Calculated properties

r2SCAN+U+rVV10 run on NiBaCl₅ (Immm, #71) finished: energy above hull = 115 meV/atom, density = 3.64 g/cm³
DFT (r2SCAN) run on Fr₂Zn₅(HPO₄)₆·4H₂O (P-1, #2) finished: energy above hull = 0.0 meV/atom, density = 3.49 g/cm³, formation energy with spin-orbit coupling = -1.805 eV/atom